Simulation summary

PBEsol gives La3CoAl3Si2 (space group P-62m) an elastic constant C33 of 153.5 GPa, an elastic constant C44 of 80.25 GPa, a Poisson's ratio (Hill average) of 0.244, a longitudinal speed of sound in a polycrystal of 5.259 km/s, a transverse speed of sound in a polycrystal of 3.060 km/s and an elastic Debye temperature of 367.3 K.

PBEsol gives tetragonal CaAgCdSi<sub>2</sub> (space group I-4m2, No. 119) an elastic constant C33 of 155.5 GPa, an elastic constant C44 of 50.09 GPa, a Poisson's ratio (Hill average) of 0.265, a longitudinal speed of sound in a polycrystal of 5.028 km/s, a transverse speed of sound in a polycrystal of 2.844 km/s and an elastic Debye temperature of 349.7 K.